| Compound | Case | Functional | Remark | Result |
|---|---|---|---|---|
| silicon nitride wet-etch step in which water, aided by NH3, cleaves the Si-N bond of the model cluster Si(NH2)3-NHSiH3 in aqueous solution | 3 further explicit waters, etchant at 1 mol/L, associative path | ωB97M-V/SMD//B3LYP-D4 | this method missed its lab check; in ωB97M-V/SMD it lies below a neighboring minimum, so is no barrier from that side | first transition-state free energy with respect to infinitely separated reactants (silicon–oxygen bond formation and hydrogen transfer, 25 °C) 69.3 kJ mol⁻¹ |
| the gas-phase dissociative ionization e⁻ + Ta(NtBu)(OH)3 → Ta(NtBu)(OH)2⁺ + OH + 2 e⁻ | - | ωB97M-V//ωB97X-D3(BJ) | not checked against measurements | thermochemical reaction threshold ΔE(0 K) 12.35 eV |
| wurtzite AlN(0001) capacitor with short-circuited Nb(110) electrodes | 8 cation planes thick, bcc Nb strained to fit the film, abrupt single-domain model | RPBE on r2SCAN+rVV10 geometries | not checked against measurements | internal electric field along the film normal (positive along the polarization) 2.8 MV/cm |
| AlH3F on the mixed aluminum/rhodium-terminated RhAl (110) surface | - | rev-vdW-DF2 | this method missed its lab check | formation energy, ΔE_form, using solid Al, HF gas and H2 gas as references -3.69 eV |
| Hf0.5Zr0.5O2 (polar orthorhombic Pca2₁) doped with La on 6.25% of the cation sublattice and charge-balanced by vacancies on 1.56% of O sites | (111) film at -2% biaxial strain, one quasi-random Hf15Zr15La2O63 cell, uniform polarization reversal with oxygen crossing the cation planes, through Pbcm | LDA | not checked against measurements | ferroelectric switching energy barrier 123.8 meV per formula unit; reaction energy of polarization switching, E_final − E_initial, without dopant rearrangement 10.5 meV per formula unit; Ps along c (ΔP/2) 63.6 μC/cm² |
| amorphous In-Zn-O with In:Zn = 1:3 | In atom (bonded to 4 O at 2.07 to 2.09 Å), defect-free, quenched sample 1 | LAK on r2SCAN geometries | such values missed their lab check, which had only other elements; a learned potential made the glass; the sign means little, as η is near 1 | QCC C_Q for In-115 139 MHz |
| one K atom on free-standing monolayer InSe with one Se vacancy in the upper face | where it lands from above, in a periodic sheet of 63 atoms | r2SCAN+rVV10 | - | E_HOMO − E_vac (atom side) -4.06 eV; LUMO energy relative to the vacuum level on the atom's side -3.58 eV |
| chlorinated rutile TiO2(110), with 2.6 terminal Cl and 2.6 bridging Cl per nm² | - | PBEsol ΔSCF on r2SCAN+rVV10 geometries | its lab check passed, but had no case like this; the substrate's Ti line converged slowly; its calibration, in a metal, may not carry over | bulk-like Ti 2p3/2 binding energy at about 6 Å depth (vacuum-level reference, calibrated using one measured line) 463.78 eV |